{"formula": "Cu2ZnCdGa2S6", "sg": "P1", "xc": "PBEsol", "average electron effective mass [mₑ]": 0.11}
{"formula": "Ca2HgBr6", "sg": "C2/m", "case": "sheet, 1 layer", "xc": "r2SCAN+D3(BJ)-ATM", "average electron effective mass [mₑ]": 0.86}
{"formula": "LiAl2In3S4Se4", "sg": "P-4", "xc": "PBEsol", "average electron effective mass [mₑ]": 0.19}
{"formula": "Cs2PbCd2Se4", "sg": "C2/m", "xc": "r2SCAN", "average electron effective mass [mₑ]": 0.43}